Computed values

Within HSE06, Cs2ZnTe2 in Ibam is found to have a calculated direct gap Eg^dir of 3.10 eV. full-Heusler AuBa2Sb was studied in HSE06, where its calculated direct gap Eg^dir equals 1.36 eV, its D_calc equals 6.95 g cm⁻³ and its E_compound − E_competing phases equals 12 meV atom⁻¹. potassium triselenide in Immm was studied in HSE06, where its calculated direct gap Eg^dir equals 1.43 eV. LiNSeZr in Pmmn was studied in r²SCAN+rVV10, where its calculated direct gap Eg^dir equals 1.69 eV. LiAl2Se3I in Cm was studied in HSE06, where its calculated direct gap Eg^dir equals 3.35 eV. Rb2CN2 in C2/m was studied in HSE06, where its calculated direct gap Eg^dir equals 4.31 eV. AsCaLi in P63/mmc was studied in HSE06, where its calculated direct gap Eg^dir equals 2.15 eV. ScO(OH)·H2O in P21 was studied in r²SCAN+D4, where its calculated direct gap Eg^dir equals 5.10 eV. Within HSE06, F6HN in R3m is found to have a calculated direct gap Eg^dir of 5.97 eV. Experiment gives ZnGeP2 (I-42d) a smallest direct gap of 2.37 eV (chalcopyrite, 300 K, A transition, pseudodirect material). chalcopyrite-type zinc germanium phosphide was studied in r²SCAN+rVV10, where its calculated direct gap Eg^dir equals 1.56 eV. Within HSE06, SrCaO2 in I41/amd is found to have a calculated direct gap Eg^dir of 5.01 eV, a D_calc of 4.28 g cm⁻³ and an E_compound − E_competing phases of 32 meV atom⁻¹. Within r2SCAN, BClSSe2Tl4 in Cm is found to have a calculated direct gap Eg^dir of 1.92 eV. ordered In0.5Al0.5Sb in P-4m2 was studied in HSE06, where its calculated direct gap Eg^dir equals 1.26 eV. Within HSE06, As3Ca4K in P4/mmm is found to have a calculated direct gap Eg^dir of 1.09 eV. YSbSiO6 in P312 was studied in HSE06, where its calculated direct gap Eg^dir equals 6.26 eV, its D_calc equals 5.37 g cm⁻³ and its E_compound − E_competing phases equals 54 meV atom⁻¹. Cs2Zn(N3)4 in Pca21 was studied in HSE06, where its calculated direct gap Eg^dir equals 5.31 eV.